Simulation summary

Within r2SCAN+rVV10, MoOCl4 [P-1] is found to have a net magnetic moment of 0.0 μB/atom.

Within DFT (r2SCAN), potassium orthovanadate [I$\bar{4}$3m] is found to have a net magnetic moment of 0.0 μB/atom.

MnV(BO3)2 [P-1] was studied in r2SCAN+U, where its net magnetic moment equals 0.0 μB/atom.

CaAgUCl$_6$ [P$\bar{3}$] was studied in r2SCAN+rVV10, where its net magnetic moment equals 0.3 μB/atom.

Within DFT (r2SCAN), LiMnTe$_2$ [Pc] is found to have a net magnetic moment of 0.0 μB/atom.

Within r2SCANh, Tl2WO4 [Fd-3m] is found to have a net magnetic moment of 0.0 μB/atom.

Na2NiAuO4 [P2/c] was studied in r2SCAN+rVV10, where its net magnetic moment equals 0.0 μB/atom.

La4C2I5 [C2/m] was studied in r2SCAN+rVV10, where its net magnetic moment equals 0.0 μB/atom.

Within DFT (r2SCAN), GdIr$_4$Zn [P$\bar{6}$m2] is found to have a net magnetic moment of 1.1 μB/atom.

Within DFT (PBE), DyMg$_8$ [P$\bar{3}$m1] (remark: 4f moments left out) is found to have a net magnetic moment of 0.0 μB/atom.

YMgAl [F$\bar{4}$3m] was studied in DFT (r2SCAN), where its net magnetic moment equals 0.0 μB/atom.

Li3Mg2ZnN3 [Imm2] was studied in DFT (r2SCAN), where its net magnetic moment equals 0.0 μB/atom.

WSeBr4 [I4] was studied in r2SCAN+rVV10, where its net magnetic moment equals 0.0 μB/atom.

MnThI$_6$ [R$\bar{3}$] was studied in r2SCAN+U, where its net magnetic moment equals 0.0 μB/atom.

FeBrCl$_2$ [C2/m] was studied in r2SCAN+U+rVV10, where its net magnetic moment equals 0.0 μB/atom.

GdMn$_2$H$_6$ [F$\bar{4}$3m] was studied in DFT (r2SCAN), where its net magnetic moment equals 0.0 μB/atom.